DFT results

CaScAu2Ga2 [P-3m1], on the lattice of SrScAu2Ga2 by r²SCAN (remark: without LO-TO splitting) → top zone-centre optical mode 209 1/cm
NaSrCaInBr6 [R3] by HSE06 → theoretical band gap 4.30 eV
KLi2BN2 [I4/mmm] by PBEsol → elastic-constant Debye temperature TD 533.4 K
Ga2Al2As2PSb [P2] by SevenNet-l3i5 (machine-learned potential) → E_form -0.36 eV atom⁻¹
SrW2O6 [C2/m], -1.5% biaxial strain in the (001) plane by HISS+SOC → theoretical band gap 3.05 eV
BeZnS2 [P-4m2], at 6 GPa by PBEsol → lattice parameter along the a axis 3.510 angstrom, lattice parameter c 5.059 angstrom, crystallographic density Dx 3.691 g/cm^3, mean nearest-neighbor separation 2.123 angstrom, minimum first-shell distance around Zn 2.253 angstrom, longest Zn–X distance (X = first-shell neighbor) 2.253 angstrom
RbBC [P6_3/mmc] by r²SCAN → onset of the high-absorption region (α ≥ 10/μm) 1.220 eV, 589 nm reflectivity 26.88 %, n(589 nm) 2.288, extinction coefficient at 589 nm 1.306, n(193 nm) 1.903, extinction coefficient at 193 nm 0.856
Mg2Zn3SSe4 [R3m], +0.8% biaxial strain in the (10-10) plane by PET-OMat-S (machine-learned potential) → average volume per atom 24.4 Å^3/atom